Calculated properties

At the RPBE on rescaled r2SCAN geometries level, a substrate-free layer, 1.18 nm thick, parallel to the (111) plane of molybdenum (Im-3m, no. 229) (13 atomic planes, ordered array of 5.8 Cl adatoms per nm² on the upper surface, at 300 K, current flow in the [1-21] direction) (remark: not checked against measurements) shows a ballistic conductance per width G/W at -0.2 eV relative to the Fermi level of 6.33 G₀/nm, a ballistic conductance per width G/W at -0.1 eV relative to the Fermi level of 6.57 G₀/nm, a ballistic conductance per width G/W at +0.1 eV relative to the Fermi level of 6.22 G₀/nm and a ballistic conductance per width G/W at +0.2 eV relative to the Fermi level of 4.23 G₀/nm.